DFT results

crystal  symmetry  case  method  remark  result
Zn(OH)(H2O)2–OIn(OH)2(H2O) in aqueous solution  -  before any attack on the bond shown by the dash  ωB97M-V/SMD//B3LYP-D4  -  Zn-O Wiberg bond order (bond to the leaving group) 0.16; intrinsic atomic orbital charge on the central Zn 1.56 e; intrinsic atomic orbital charge on the leaving O -1.03 e; HOMO energy -10.295 eV; LUMO energy (may be a diffuse state) 0.027 eV
BAs  F-43m  in shear on (110) along [001], other stresses relaxed  GGA-PBEsol  -  true shear stress (at 21% shear strain) 28.8 GPa; true shear stress (at 24.5% shear strain) 31.1 GPa; true shear stress (at 28% shear strain) 30.3 GPa
Si(100)-(2×1), with one H on each dimer atom  -  reaction Si-H* + SiH3(NMe2) → Si-SiH3* + HNMe2 (ligand exchange on a hydrogen-ended surface), 1.18 nm² cell  transition-state theory on HSE06-D3(BJ)//r²SCAN+rVV10 with a ωB97M-V cluster correction  not checked against measurements  log10 of the rate of crossing the barrier in s⁻¹ (from the gas at 1 Torr, per free site, 100 °C) -9.4; log10 of the rate of crossing the barrier in s⁻¹ (from the gas at 1 Torr, per free site, 200 °C) -7.3; log10 of the rate of crossing the barrier in s⁻¹ (from the gas at 1 Torr, per free site, 300 °C) -5.9; log10 of the rate of crossing the barrier in s⁻¹ (from the gas at 1 Torr, per free site, 400 °C) -4.9; log10 of the rate constant of crossing the barrier in s⁻¹ (from the adsorbed state, 100 °C) -3.6; log10 of the rate constant of crossing the barrier in s⁻¹ (from the adsorbed state, 200 °C) -0.4
an extra Sr atom in amorphous Si2N2O  -  charge +2, mean over cells' lowest sites  r²SCAN  this method missed its lab check; a learned potential made the glass; the guest binds to a flaw of the glass in some cells  distance from Sr to its nearest atom 2.40 Å
ordered Hf0.5Zr0.5O2  P-1  Ga_Hf defect, an ordered alloy  r²SCAN  -  Bader charge of the Ga atom (defect charge +1) 2.00 e
HI* → H* + I* on CH3-precovered Ru(0001) (6.9 CH3/nm²)  -  1.02 nm² cell  RPBE//rev-vdW-DF2  the saddle has no imaginary mode on a rigid slab; the saddle is mainly another motion than the bond's breaking  activation barrier from the adsorbed reactant 0.73 eV; reverse activation barrier from the separately adsorbed products 2.22 eV
Cu adatom on clean anatase-TiO2(101), single-adatom limit  -  -  r²SCAN+rVV10  -  distance to the nearest O atom (at its lowest site) 1.87 Å; height above the clean surface's outermost atom (at its lowest site) 0.42 Å; Bader charge (at its lowest site) 0.73 e; magnitude of its Hirshfeld spin moment (at its lowest site) 0.00 μB
zinc-blende SiC (3C, F-43m) with 3.12% Mg substitution on the C sublattice (1.5×10²¹ dopants/cm³)  -  periodic array of neutral dopants, at the undoped r2SCAN lattice, site symmetry 3m, no spin-orbit coupling  r²SCAN  not checked against measurements; another form is close in energy, and other methods may prefer it  shift of the valence band edge on doping (aligned at the host's cores) -0.180 eV; spectral weight kept by the valence band edge 78 %; share of the valence band edge on Mg 0.3 %
HfO2  Pca21  W on Hf's site, charge -3, spin 1/2, about C1 symmetry, nucleus: Hf with 7 O at 2.03 to 2.28 Å, 3.04 Å from the atom with the most spin  r²SCAN on HSE06 geometries  hardly checked against measurements for such a metal; the electron may be partly the host's own; the isotropic part lacks core polarization  isotropic ¹⁷⁷Hf hyperfine coupling a -11.2 MHz; axial ¹⁷⁷Hf hyperfine coupling b (A∥ = a + 2b) 0.87 MHz
first activated complex formed as H3PO4 breaks the Si–N bond of Si(OH)3–NHSiH3 (a cluster mimicking silicon nitride) in aqueous medium  -  1 further explicit water, etchant at 1 mol/L, associative path; at this point: Si-O forms  B3LYP-D4/C-PCM  -  Si-N distance (bond to the leaving group) 1.848 Å; magnitude of the imaginary frequency 53 cm-1; Si-O distance (forming bond) 2.716 Å; angle between the forming bond and the bond to the leaving group 170 degrees
a Ge dangling bond (backed by three O) near the interface of GeO2 on Ge(001)  -  3.7 Å into the amorphous GeO2 from interface 2, total charge 0, reaction: Ge-H + NH3 → Ge-NH2 + H2  RPBE  one path at one site in one model; the bonds that change differ from those named; the products have a lower arrangement; not checked against measurements  energy of the final state relative to the neutral passivated site alone and NH3 in the gas 1.12 eV
SiF/Ir(100) adsorption system  -  -  rev-vdW-DF2  -  net Bader charge on the adsorbate 0.77 e; work function change on adsorption (one adsorbate per 1.19 nm²) 0.17 eV; highest harmonic wavenumber of the adsorbate 879 cm-1